First-principles data

cubic IrAl (No. 221), tungsten atoms randomly occupying iridium lattice sites, concentration 12% on the iridium sublattice, 6.1 per 100 sites overall
functional: LDA on PBEsol geometries
N(E$_{F}$): 0.25 states/(eV atom)

cubic RuAl (No. 221), free-standing [110] NW (diameter 1.83 nm), 84 atoms/cell, cell formula Al$_{42}$Ru$_{42}$
functional: RPBE on rescaled r2SCAN geometries
remark: functionals differ widely on its moments
N(E$_{F}$): 0.890 states/(eV atom)

trigonal Pt$_{2}$Al$_{3}$ (No. 164), freestanding 2.99-nm-thick (10-10)-oriented thin film, 25-atomic-layer slab with two Al-terminated surfaces
functional: PBEsol on rescaled r2SCAN geometries
N(E$_{F}$): 0.154 states/(eV atom)

cubic OsSi (No. 221), freestanding 0.83-nm-thick (110)-oriented thin film, 4-atomic-layer-thick film
functional: PBEsol + non-self-consistent spin-orbit coupling on rescaled r2SCAN geometries
N(E$_{F}$): 0.461 states/(eV atom)

cubic Al (No. 225), titanium atoms randomly occupying aluminum lattice sites, concentration of 2.9 per 100 host sites
functional: PBEsol
N(E$_{F}$): 0.43 states/(eV atom)

orthorhombic IrSi (No. 62), freestanding 1.88-nm-thick (001)-oriented thin film, 24-atomic-layer slab, Si-terminated on both sides, unrelaxed spacing of 0.89 Å to the subsurface Ir layer
functional: RPBE on rescaled r2SCAN geometries
N(E$_{F}$): 0.437 states/(eV atom)

orthorhombic TiSi$_{2}$ (No. 70), niobium atoms randomly occupying titanium lattice sites, concentration 9% on the titanium sublattice, 2.9 per 100 sites overall
functional: LDA on PBEsol geometries
N(E$_{F}$): 0.35 states/(eV atom)

cubic Mo (No. 229), tantalum atoms randomly occupying molybdenum lattice sites, concentration of 25.0 per 100 host sites
functional: r2SCAN on PBEsol geometries
N(E$_{F}$): 0.44 states/(eV atom)

Cu (Fm-3m), randomly placed As atoms on Cu sites, 2.9 per 100 lattice sites
functional: r2SCAN on PBEsol geometries
N(E$_{F}$): 0.28 states/(eV atom)

cubic NiAl (No. 221), rhodium atoms randomly occupying nickel lattice sites, concentration 24% on the nickel sublattice, 11.8 per 100 sites overall
functional: r2SCAN on PBEsol geometries
N(E$_{F}$): 0.45 states/(eV atom)

hexagonal Al$_{3}$Ir (No. 194), free-standing [10-10] NW (diameter 0.92 nm), 32 atoms/cell, cell formula Al$_{24}$Ir$_{8}$
functional: r2SCAN
remark: partly reconstructed from the ideal cut
N(E$_{F}$): 0.327 states/(eV atom)

hexagonal Ru (No. 194), silver atoms randomly occupying ruthenium lattice sites, concentration of 12.0 per 100 host sites
functional: PBEsol
N(E$_{F}$): 0.88 states/(eV atom)

Nb3Al (Pm-3n), free-standing 0.86 nm diameter [110] nanowire, 24 atoms per repeat, as Al6Nb18
functional: RPBE on rescaled r2SCAN geometries
remark: functionals differ widely on its moments
N(E$_{F}$): 0.985 states/(eV atom)

cubic W (No. 229), silver atoms randomly occupying tungsten lattice sites, concentration of 12.0 per 100 host sites
functional: PBEsol
N(E$_{F}$): 0.54 states/(eV atom)

cubic Ni$_{3}$Al (No. 221), randomly located oxygen interstitial defects (O_i), c = 2.9/100 per lattice site, FM starting guess
functional: LDA on PBEsol geometries
remark: any ferromagnetism of this host is weak, and may not be real
N(E$_{F}$): 1.1 states/(eV atom)

tetragonal NbAs (No. 109), freestanding 0.68-nm-thick (112)-oriented thin film, asymmetric slab of 6 atomic layers, ordered H adlayer (3.2 atoms/nm²) on the Nb-terminated top surface
functional: PBEsol on rescaled r2SCAN geometries
remark: functionals differ widely on its moments
DOS at E$_{F}$ per conductor atom: 1.06 states/(eV atom)